Compound & Theory & Ti–N distance in the transition state, breaking bond [angstrom] & ν_imag of the transition state (magnitude, slab frozen) [cm⁻¹] & Bader charge on the adsorbate in the transition state (net) [e] & ΔE_ZPE‡ for the forward reaction [eV] \\
\hline
the reaction Ti(NH3)F2* → TiF2* + NH3* on N/Ti-terminated TiN(100) & rev-vdW-DF2 & 2.61 & 168 & -0.04 & -0.03 \\